| Formula | Symmetry | Functional | Remark | Mixing enthalpy with respect to P6/mmm WO3 and P6/mmm MoO3 [meV per atom] |
|---|---|---|---|---|
| orthorhombic molybdenum tungsten oxide MoW2O9 | No. 65 | GGA-PBEsol | doubtful: the cell and its end members may not have kept one structure | 1.030 |